Calculated properties

r2SCAN+rVV10//rev-vdW-DF2 gives an adlayer of atomic Zr on Al-terminated D023-ZrAl₃(110) (A = 1.47 nm²) (remark: not checked against measurements; lies above a mixture of thinner and denser layers in rev-vdW-DF2; may be too high, as it was run without spin) an integral formation energy per adsorbate at 2.7 nm⁻², Zr(s) reference of 0.32 eV, an integral formation energy per adsorbate at 4.1 nm⁻², Zr(s) reference of 0.21 eV, an integral formation energy per adsorbate at 5.4 nm⁻², Zr(s) reference of 0.20 eV and an integral formation energy per adsorbate at 8.2 nm⁻², Zr(s) reference of 0.10 eV.